We ran PBE0-D3(BJ)/SMD//B3LYP-D4 with no outer waters on the aqueous conversion of [Cu(C3H2O4)(OH)(H2O)2]⁻ (square pyramidal, doublet, ligand bound by 2 carboxyl O) to [Cu(C3H2O4)(OH)(H2O)]⁻ (square planar, doublet, ligand bound by 2 carboxyl O) (balanced by liquid water; ligand, in any protonation state: malonate) (remark: not checked against measurements) and found that its standard Gibbs energy change at 25 °C is -4.7 kJ mol⁻¹.
When the aqueous conversion of [Ti(C5H7O2)(OH)(H2O)3]²⁺ (octahedral, singlet, ligand bound by 2 carbonyl O) to [Ti(C5H7O2)(OH)(H2O)4]²⁺ (pentagonal bipyramidal, singlet, ligand bound by 2 carbonyl O) (balanced by liquid water; ligand, in any protonation state: acetylacetonate) is calculated with ωB97M-V/SMD//B3LYP-D4 with 12 explicit outer waters and a learned potential's vibrations (remark: not checked against measurements; unsure by about 10 kJ/mol), the standard Gibbs energy change at 25 °C is 30.0 kJ mol⁻¹.